DFT results

a-InGaZnO4 model prepared by cooling at 270 K/ps, O atom (bonded to 1 In, 1 Ga and 1 Zn; 3.06 Å from the defect) at an O vacancy (charge +2; the missing O was bonded to 1 In and 2 Zn; nearest metals Zn at 2.6 Å, Zn at 2.7 Å, In at 3.1 Å, Zn at 3.5 Å and Ga at 3.6 Å) by HSE06 on r2SCAN geometries (remark: such values missed their lab check; a learned potential made the glass; includes a lasting rearrangement of the glass) → quadrupole coupling C_Q of ¹⁷O 6.21 MHz